hybrid DFT (HSE06) gives F_i–C_O in monoclinic HfO2 (remark: C_O–F_i(+1) can rearrange into a lower defect; C_O–F_i can rearrange into a lower defect) a metastable transition level above valence band (+2/+1) of 2.86 eV and a metastable transition level below conduction band (+2/+1) of 2.83 eV.